Calculated properties

- (100) Al$_2$GaBN$_4$ surface in I$\bar{4}$, No. 82, slab thickness = 4.2 Å: r²SCAN surface formation energy 2.1 J/m²
- Ga$_2$In$_5$As$_7$ in Cm, No. 8, zinc substitutional on indium (ZnIn) (site 4 of 5), site fraction 1/15: PET-OMat-S (machine-learned potential) substitution energy E$_{sub}$ 0.3 eV
- Al$_4$In$_2$As$_3$Sb$_3$ in Cm, No. 8: PBEsol calculated largest spacing between adjacent energy levels near the Fermi level 0.299 eV, calculated energy gap between occupied and unoccupied states 0.299 eV
- Fe2Pt2Pd5 in C2/m, (010) surface, 5.7 Å film: PBEsol mean density of states in a window of roughly ±0.2 eV centred on E$_F$ 1.115 states/eV per atom, spin polarisation of the electronic states near the Fermi level -28.14 %, largest local magnetic moment (spin contribution) 3.330 μB
- Ga$_3$Fe in P4$_2$/mnm, No. 136, manganese substitutional on gallium (MnGa) (3-fold site), site fraction 1/24: r²SCAN (remark: doubtful) substitution energy E$_{sub}$ 0.8 eV
- Ruddlesden-Popper SnBa$_2$O$_4$ in I4/mmm, No. 139, carbon substitutional on oxygen (CO) (next to 1 Sn), dopant: C, 25%: r²SCAN net spin magnetisation per cell 2 μB, largest local magnetic moment (spin contribution) 1.234 μB
- PbSn$_7$Pd$_7$ in Pm, No. 6: PET-MAD-S 1.6 (machine-learned potential) aggregate shear-wave velocity V$_S$ 1.710 km/s, Debye temperature Θ$_D$ from the average sound velocity 209.2 K
- BiGaO3 in Cm: r²SCAN lattice parameter along the a axis 5.256 angstrom, b-axis length 5.232 angstrom, lattice constant c 4.744 angstrom
- Al$_4$CuRu in P4/mmm, No. 123, neutral copper-site vacancy (VCu), referenced to the elemental phases, 24 atoms per supercell, biaxial ε$_∥$ = +0.75% in (001): MS2 (remark: doubtful: it includes the strain energy of another functional's geometry) E$_f$ 0.9 eV
- (10$\bar{1}$1) Sn$_2$In$_6$Mg surface in P$\bar{3}$m1, No. 164, slab thickness = 8.2 Å: mTASK (remark: doubtful) mean density of states in a window of roughly ±0.2 eV centred on E$_F$ 0.339 states/eV per atom
- PrBa$_2$SbO$_6$ in R$\bar{3}$, No. 148: HSEsol largest local magnetic moment (spin contribution) 1.898 μB
- CoInSb in F$\bar{4}$3m, No. 216, nickel substitutional on cobalt (NiCo), site fraction 1/8: GAM substitution energy E$_{sub}$ -0.8 eV
- PdSe$_6$I$_2$ in P$\bar{1}$, No. 2, free-standing 2D crystal, 3-layer-thick film: HSE06+D3 conduction band minimum below the vacuum level 4.4 eV
- AlB2-type MoB$_2$, scandium substitutional on molybdenum (ScMo), site fraction 1/8: optPBE-vdW mean density of states in a window of roughly ±0.4 eV centred on E$_F$ 0.453 states/eV per atom
- Al$_3$BiO$_6$ in C2, No. 5: MS2 calculated bandgap 3.7 eV
- Y5CuTe4 in I4/m, (110) surface, 13.4 Å film: HSE06 (remark: doubtful: it includes the strain energy of another functional's geometry) surface formation energy 0.5 J/m²